First-principles data

r2SCAN run on non-crystalline In–Ga–Zn oxide with [In]:[Ga]:[Zn] = 2:1:3, Ga atom (bonded to 5 O; 2.48 Å from the defect) at interstitial H (charge +1; as a hydroxyl; nearest metals Zn at 2.3 Å, Zn at 2.4 Å, Ga at 2.5 Å, In at 2.9 Å and In at 2.9 Å) (remark: such values missed their lab check; a learned potential made the glass; the sign means little, as η is near 1) finished: NQCC C_Q for Ga-71 = 24.8 MHz, EFG tensor asymmetry = 0.96
r2SCAN run on amorphous InGaZnO4 generated with a cooling rate of 270 K/ps, Ga atom (bonded to 4 O; 3.42 Å from the defect) at interstitial H (charge +1; as a hydroxyl; nearest metals In at 2.5 Å, Zn at 2.5 Å, Zn at 2.7 Å, Zn at 2.7 Å and In at 2.7 Å) (remark: such values missed their lab check; a learned potential made the glass) finished: NQCC C_Q for Ga-71 = 15.2 MHz, EFG tensor asymmetry = 0.60
LAK on r²SCAN geometries run on non-crystalline In–Ga–Zn oxide with [In]:[Ga]:[Zn] = 2:1:1, Ga atom (bonded to 4 O at 1.80 to 1.91 Å), defect-free quenched configuration #3 (remark: such values missed their lab check; a learned potential made the glass) finished: NQCC C_Q for Ga-71 = 21.5 MHz
HSE06 on r²SCAN geometries run on a-GaZnO (Ga:Zn = 5:1), Ga atom (bonded to 4 O; 3.83 Å from the defect) at an O vacancy holding one H (charge +1; as H on metal; the missing O was bonded to 2 Ga and 1 Zn; nearest metals Ga at 1.9 Å, Ga at 2.0 Å, Ga at 3.2 Å, Ga at 3.3 Å and Zn at 3.5 Å) (remark: such values missed their lab check; a learned potential made the glass) finished: NQCC C_Q for Ga-71 = 20.1 MHz
HSE06 on r²SCAN geometries run on non-crystalline In–Ga–Zn oxide with [In]:[Ga]:[Zn] = 1:3:6, Ga atom (with a share of the trapped electrons; neighbours O at 1.86, 1.91 and 1.95 Å; nearest metal In at 2.60 Å; 2.54 Å from the defect) at an O vacancy holding one H (charge -1; as H on metal; the missing O was bonded to 2 In, 1 Ga and 1 Zn; nearest metals In at 2.0 Å, Zn at 2.0 Å, Ga at 2.5 Å, In at 2.6 Å and Zn at 3.1 Å) (remark: such values missed their lab check; a learned potential made the glass; the structure isn't a minimum in HSE06; metals trap two of the electrons, and in HSE06 such forms are almost never as stable as charge +1; includes a lasting rearrangement of the glass; the sign means little, as η is near 1) finished: NQCC C_Q for Ga-71 = -21.8 MHz, EFG tensor asymmetry = 0.94
r2SCAN run on non-crystalline In–Ga–Zn oxide with [In]:[Ga]:[Zn] = 2:2:1, Ga atom (bonded to 4 O; 3.35 Å from the defect) at interstitial H (charge -1; as H on metal; nearest metals In at 1.7 Å, Ga at 2.5 Å, Ga at 2.6 Å, Zn at 3.2 Å and Ga at 3.3 Å) (remark: such values missed their lab check; a learned potential made the glass; usually not the lowest form at this charge; includes a lasting rearrangement of the glass) finished: NQCC C_Q for Ga-71 = -14.6 MHz, EFG tensor asymmetry = 0.55
r2SCAN run on glassy Ga2O3, Ga atom (neighbours O at 1.82, 1.83, 1.88 and 1.96 Å; nearest metal Ga at 3.16 Å; 2.49 Å from the defect) at interstitial H (charge +1; as a hydroxyl; nearest metals Ga at 2.5 Å, Ga at 2.7 Å, Ga at 2.8 Å, Ga at 2.8 Å and Ga at 2.8 Å) (remark: such values missed their lab check; a learned potential made the glass) finished: NQCC C_Q for Ga-71 = 23.3 MHz, EFG tensor asymmetry = 0.84
LAK on r²SCAN geometries run on non-crystalline In–Ga–Zn oxide with [In]:[Ga]:[Zn] = 1:2:1, Ga atom (bonded to 4 O; 3.06 Å from the defect) (the higher in coupling of 2 such) at interstitial H (charge +1; as a hydroxyl; nearest metals Ga at 2.4 Å, Ga at 2.4 Å, Zn at 2.4 Å, Ga at 2.7 Å and Zn at 2.8 Å) (remark: such values missed their lab check; a learned potential made the glass) finished: NQCC C_Q for Ga-71 = 23.0 MHz
LAK on r²SCAN geometries run on non-crystalline In–Ga–Zn oxide with [In]:[Ga]:[Zn] = 3:1:2, Ga atom (with a share of the trapped electrons; neighbours O at 1.86, 1.88 and 1.97 Å; nearest metal In at 2.61 Å; 4.73 Å from the defect) at interstitial H (charge -1; as a hydroxyl; nearest metals In at 2.3 Å, In at 2.4 Å, In at 2.4 Å, In at 2.8 Å and In at 2.9 Å) (remark: such values missed their lab check; a learned potential made the glass; it may ionize in a larger cell; metals trap two of the electrons, and in HSE06 such forms are almost never as stable as charge +1; the sign means little, as η is near 1) finished: NQCC C_Q for Ga-71 = -18.0 MHz, EFG tensor asymmetry = 0.94
LAK on r²SCAN geometries run on amorphous In-Ga-Zn oxide (In:Ga:Zn = 4:2:3), Ga atom (bonded to 4 O; 3.42 Å from the defect) at interstitial H (charge -1; as H on metal; nearest metals In at 2.0 Å, In at 2.0 Å, In at 2.3 Å, Zn at 3.0 Å and Zn at 3.0 Å) (remark: such values missed their lab check; a learned potential made the glass; usually not the lowest form at this charge; includes a lasting rearrangement of the glass) finished: NQCC C_Q for Ga-71 = 20.7 MHz
LAK on r²SCAN geometries run on amorphous In-Ga-Zn oxide (In:Ga:Zn = 2:1:2), Ga atom (neighbours O at 1.89, 1.90, 1.92 and 2.10 Å; H at 1.71 Å; nearest metal In at 3.11 Å; 1.71 Å from the defect) at an O vacancy holding one H (charge +1; as H on metal; the missing O was bonded to 3 In and 1 Ga; nearest metals Ga at 1.9 Å, In at 2.2 Å, In at 2.4 Å, In at 2.5 Å and Ga at 3.4 Å) (remark: such values missed their lab check; a learned potential made the glass) finished: NQCC C_Q for Ga-71 = 6.8 MHz, EFG tensor asymmetry = 0.73
HSE06 on r²SCAN geometries run on non-crystalline In–Ga–Zn oxide with [In]:[Ga]:[Zn] = 2:3:1, Ga atom (neighbours O at 1.84, 1.84, 1.86 and 1.87 Å; nearest metal Ga at 2.91 Å; 2.25 Å from the defect) at an O vacancy (charge +2; the missing O was bonded to 1 In and 2 Ga; nearest metals Ga at 2.2 Å, In at 2.3 Å, Ga at 2.4 Å, Ga at 3.4 Å and Zn at 3.5 Å) (remark: such values missed their lab check; a learned potential made the glass) finished: NQCC C_Q for Ga-71 = 25.7 MHz, EFG tensor asymmetry = 0.44
LAK on r²SCAN geometries run on non-crystalline In–Ga–Zn oxide with [In]:[Ga]:[Zn] = 1:1:2, Ga atom (bonded to 4 O at 1.78 to 1.95 Å), defect-free quenched configuration #6 (remark: such values missed their lab check; a learned potential made the glass) finished: NQCC C_Q for Ga-71 = 24.6 MHz
r2SCAN run on non-crystalline In–Ga–Zn oxide with [In]:[Ga]:[Zn] = 1:3:2, Ga atom (bonded to 4 O at 1.81 to 1.93 Å), defect-free quenched configuration #2 (remark: such values missed their lab check; a learned potential made the glass) finished: NQCC C_Q for Ga-71 = 19.0 MHz, EFG tensor asymmetry = 0.76
HSE06 on r²SCAN geometries run on a-InGaO (In:Ga = 1:5), Ga atom (bonded to 4 O at 1.85 to 1.89 Å) (the lower in coupling of 2 such), defect-free quenched configuration #2 (remark: such values missed their lab check; a learned potential made the glass) finished: NQCC C_Q for Ga-71 = 12.4 MHz
r2SCAN run on non-crystalline In–Ga–Zn oxide with [In]:[Ga]:[Zn] = 3:1:1, Ga atom (bonded to 4 O; 2.37 Å from the defect) at interstitial H (charge -1; as a hydroxyl; nearest metals Ga at 2.4 Å, Zn at 2.7 Å, Ga at 2.8 Å, Zn at 2.8 Å and Zn at 3.0 Å) (remark: such values missed their lab check; a learned potential made the glass; it may ionize in a larger cell; metals trap two of the electrons, and in HSE06 such forms are almost never as stable as charge +1; includes a lasting rearrangement of the glass) finished: NQCC C_Q for Ga-71 = 17.9 MHz, EFG tensor asymmetry = 0.28
r2SCAN run on a-InGaO (In:Ga = 2:1), Ga atom (bonded to 4 O; 3.52 Å from the defect) at interstitial H (charge -1; as a hydroxyl; nearest metals Ga at 2.3 Å, In at 2.6 Å, Ga at 2.7 Å, In at 3.0 Å and Ga at 3.5 Å) (remark: such values missed their lab check; a learned potential made the glass; it may ionize in a larger cell; metals trap two of the electrons, and in HSE06 such forms are almost never as stable as charge +1; includes a lasting rearrangement of the glass) finished: NQCC C_Q for Ga-71 = 32.2 MHz, EFG tensor asymmetry = 0.30
HSE06 on r²SCAN geometries run on non-crystalline In–Ga–Zn oxide with [In]:[Ga]:[Zn] = 3:2:1, Ga atom (bonded to 5 O at 1.86 to 2.24 Å), defect-free quenched configuration #2 (remark: such values missed their lab check; a learned potential made the glass) finished: NQCC C_Q for Ga-71 = 11.5 MHz
HSE06 on r²SCAN geometries run on amorphous In-Ga oxide (In:Ga = 1:2), Ga atom (bonded to 5 O; 2.93 Å from the defect) at interstitial H (charge -1; as a hydroxyl; nearest metals Ga at 2.5 Å, In at 2.6 Å, Ga at 2.6 Å, In at 2.8 Å and Ga at 2.9 Å) (remark: such values missed their lab check; a learned potential made the glass; metals trap two of the electrons, and in HSE06 such forms are almost never as stable as charge +1; includes a lasting rearrangement of the glass) finished: NQCC C_Q for Ga-71 = 20.2 MHz
r²SCAN with semicore states run on a-InGaO (In:Ga = 1:1), Ga atom (bonded to 4 O at 1.81 to 1.86 Å) (the lower in coupling of 2 such), defect-free quenched configuration #2 (remark: such values missed their lab check; a learned potential made the glass) finished: NQCC C_Q for Ga-71 = -14.7 MHz
r2SCAN run on a-GaZnO (Ga:Zn = 1:1), Ga atom (bonded to 4 O; 2.70 Å from the defect) at an O vacancy holding two H (charge 0; as two H on metals; the missing O was bonded to 2 Ga and 2 Zn; nearest metals Ga at 1.9 Å, Zn at 2.3 Å, Zn at 2.7 Å, Zn at 3.0 Å and Ga at 3.0 Å) (remark: such values missed their lab check; a learned potential made the glass) finished: NQCC C_Q for Ga-71 = 11.8 MHz, EFG tensor asymmetry = 0.59
LAK on r²SCAN geometries run on a-GaZnO (Ga:Zn = 2:1), Ga atom (bonded to 5 O; 3.84 Å from the defect) at an O vacancy holding two H (charge 0; as two H on metals; the missing O was bonded to 3 Ga; nearest metals Ga at 1.6 Å, Ga at 2.2 Å, Ga at 3.1 Å, Zn at 3.2 Å and Ga at 3.3 Å) (remark: such values missed their lab check; a learned potential made the glass) finished: NQCC C_Q for Ga-71 = 17.4 MHz
LAK on r²SCAN geometries run on non-crystalline In–Ga–Zn oxide with [In]:[Ga]:[Zn] = 1:4:1, Ga atom (bonded to 4 O; 3.57 Å from the defect) at an O vacancy holding two H (charge +2; as one H on metal and a hydroxyl; the missing O was bonded to 1 In and 2 Ga; nearest metals Ga at 1.6 Å, Ga at 2.0 Å, In at 2.6 Å, Ga at 3.2 Å and Ga at 3.3 Å) (remark: such values missed their lab check; a learned potential made the glass) finished: NQCC C_Q for Ga-71 = 14.1 MHz